Ti6Al2N (P-3m1) | vdW-DF2 | atomic volume 15.8 A^3/atom
tetragonal La₈AgAuAl₂ (No. 139), +3% shear strain between [100] and [001] | r²SCAN | minimum optical phonon frequency ω_min at the Γ point (imaginary modes negative) 35.76 cm-1
ZrGeO4 (I41/a), +1.5% biaxial strain in the (001) plane | HSE06 | calculated minimum vertical band gap 5.705 eV | E_strain 6.911 meV/atom | half-trace of the in-plane stress tensor (compression negative) 6.963 GPa
β-SrCN₂ (No. 166), at 4 GPa | GGA-PBEsol | electron band mass 0.57 m_e